[r2SCAN] NiAs-type AuSn: partial DOS of Au 5d states at EF per eV and Au atom = 0.084, partial DOS of Sn 5s states at EF per eV and Sn atom = 0.088, partial DOS of Sn 5p states at EF per eV and Sn atom = 0.40
[r2SCAN] GaTi5S8 in Cm: partial DOS of Ga 4s states at EF per eV and Ga atom = 0.018, partial DOS of Ga 4p states at EF per eV and Ga atom = 0.074, partial DOS of Ti 3d states at EF per eV and Ti atom = 0.95, partial DOS of S 3p states at EF per eV and S atom = 0.076
[r2SCAN] Y3Ru2Tl in P4/mmm: partial DOS of Y 4d states at EF per eV and Y atom = 0.39, partial DOS of Ru 4d states at EF per eV and Ru atom = 0.46, partial DOS of Tl 6s states at EF per eV and Tl atom = 0.033, partial DOS of Tl 6p states at EF per eV and Tl atom = 0.46
[r2SCAN] Ti2NiAl in I4/mmm: partial DOS of Ti 3d states at EF per eV and Ti atom = 0.88, partial DOS of Ni 3d states at EF per eV and Ni atom = 0.57, partial DOS of Al 3p states at EF per eV and Al atom = 0.34
[r2SCAN+rVV10] Rb3Ag2CaCl9 in P-3m1: partial DOS of Ag 4d states at EF per eV and Ag atom = 0.80, partial DOS of Ca 3d states at EF per eV and Ca atom = 0.073, partial DOS of Cl 3p states at EF per eV and Cl atom = 0.30
[r2SCAN] ThRh2Ga in P63/mmc: partial DOS of Th 6d states at EF per eV and Th atom = 0.66, partial DOS of Th 5f states at EF per eV and Th atom = 0.14, partial DOS of Rh 4d states at EF per eV and Rh atom = 0.29, partial DOS of Ga 4s states at EF per eV and Ga atom = 0.036, partial DOS of Ga 4p states at EF per eV and Ga atom = 0.39
[r2SCAN] Ca3Pd3Sn8 in C2/m: partial DOS of Ca 3d states at EF per eV and Ca atom = 0.30, partial DOS of Pd 4d states at EF per eV and Pd atom = 0.25, partial DOS of Sn 5s states at EF per eV and Sn atom = 0.096, partial DOS of Sn 5p states at EF per eV and Sn atom = 0.38
[r2SCAN] Y2CoAl in P4/mmm: partial DOS of Y 4d states at EF per eV and Y atom = 0.43, partial DOS of Co 3d states at EF per eV and Co atom = 0.15, partial DOS of Al 3p states at EF per eV and Al atom = 0.28
[r2SCAN] HfMn2SiC in Cmcm: partial DOS of Hf 5d states at EF per eV and Hf atom = 0.44, partial DOS of Mn 3d states at EF per eV and Mn atom = 0.84, partial DOS of Si 3p states at EF per eV and Si atom = 0.092, partial DOS of C 2p states at EF per eV and C atom = 0.16
[r2SCAN] SrScPd2Al in I-4m2: partial DOS of Sr 4d states at EF per eV and Sr atom = 0.56, partial DOS of Sc 3d states at EF per eV and Sc atom = 0.84, partial DOS of Pd 4d states at EF per eV and Pd atom = 0.18, partial DOS of Al 3p states at EF per eV and Al atom = 0.76
[r2SCAN] Hf2TiPd in P4/mmm: partial DOS of Hf 5d states at EF per eV and Hf atom = 0.83, partial DOS of Ti 3d states at EF per eV and Ti atom = 0.58, partial DOS of Pd 4d states at EF per eV and Pd atom = 0.23
[r2SCAN] Hf2PdSi2 in Immm: partial DOS of Hf 5d states at EF per eV and Hf atom = 0.75, partial DOS of Pd 4d states at EF per eV and Pd atom = 0.32, partial DOS of Si 3p states at EF per eV and Si atom = 0.17
[r2SCAN+rVV10] La3IrTe2 in Fddd: partial DOS of La 5d states at EF per eV and La atom = 0.84, partial DOS of La 4f states at EF per eV and La atom = 0.065, partial DOS of Ir 5d states at EF per eV and Ir atom = 0.071, partial DOS of Te 5s states at EF per eV and Te atom = 0.008, partial DOS of Te 5p states at EF per eV and Te atom = 0.093
[r2SCAN] CrCoB in Pnma: partial DOS of Cr 3d states at EF per eV and Cr atom = 0.69, partial DOS of Co 3d states at EF per eV and Co atom = 0.52, partial DOS of B 2p states at EF per eV and B atom = 0.13
[r2SCAN] HoNiSn in Pnma: partial DOS of Ho 5d states at EF per eV and Ho atom = 0.55, partial DOS of Ni 3d states at EF per eV and Ni atom = 0.50, partial DOS of Sn 5s states at EF per eV and Sn atom = 0.021, partial DOS of Sn 5p states at EF per eV and Sn atom = 0.38
[r2SCAN] Ba8PtAg2Au in P2/m: partial DOS of Ba 5d states at EF per eV and Ba atom = 0.81, partial DOS of Pt 5d states at EF per eV and Pt atom = 0.055, partial DOS of Ag 4d states at EF per eV and Ag atom = 0.018, partial DOS of Au 5d states at EF per eV and Au atom = 0.021
[r2SCAN+rVV10] CaLa3P4 in Pm-3m: partial DOS of Ca 3d states at EF per eV and Ca atom = 0.17, partial DOS of La 5d states at EF per eV and La atom = 0.23, partial DOS of La 4f states at EF per eV and La atom = 0.12, partial DOS of P 3p states at EF per eV and P atom = 1.01
[r2SCAN] Ba2CaMnN4 in Pbca: partial DOS of Ba 5d states at EF per eV and Ba atom = 0.12, partial DOS of Ca 3d states at EF per eV and Ca atom = 0.065, partial DOS of Mn 3d states at EF per eV and Mn atom = 0.98, partial DOS of N 2p states at EF per eV and N atom = 0.26
[r2SCAN] Ca3Rh6As5 in Pmmn: partial DOS of Ca 3d states at EF per eV and Ca atom = 0.29, partial DOS of Rh 4d states at EF per eV and Rh atom = 0.70, partial DOS of As 4s states at EF per eV and As atom = 0.029, partial DOS of As 4p states at EF per eV and As atom = 0.40
[r2SCAN] VPtGa in Cmmm: partial DOS of V 3d states at EF per eV and V atom = 0.68, partial DOS of Pt 5d states at EF per eV and Pt atom = 0.28, partial DOS of Ga 4s states at EF per eV and Ga atom = 0.021, partial DOS of Ga 4p states at EF per eV and Ga atom = 0.19
[r2SCAN+rVV10] Ce6PaS12 in R-3: partial DOS of Ce 5d states at EF per eV and Ce atom = 0.015, partial DOS of Ce 4f states at EF per eV and Ce atom = 3.26, partial DOS of Pa 6d states at EF per eV and Pa atom = 0.055, partial DOS of Pa 5f states at EF per eV and Pa atom = 0.15, partial DOS of S 3p states at EF per eV and S atom = 0.016
[r2SCAN] Rh2CuSb in I4/mmm: partial DOS of Rh 4d states at EF per eV and Rh atom = 0.40, partial DOS of Cu 3d states at EF per eV and Cu atom = 0.12, partial DOS of Sb 5s states at EF per eV and Sb atom = 0.030, partial DOS of Sb 5p states at EF per eV and Sb atom = 0.19
[r2SCAN] Mg3Ag2Zn4 in C2/m: partial DOS of Ag 4d states at EF per eV and Ag atom = 0.026, partial DOS of Zn 3d states at EF per eV and Zn atom = 0.004
[r2SCAN] RuCuZn2 in Fm-3m: partial DOS of Ru 4d states at EF per eV and Ru atom = 0.58, partial DOS of Cu 3d states at EF per eV and Cu atom = 0.040, partial DOS of Zn 3d states at EF per eV and Zn atom = 0.014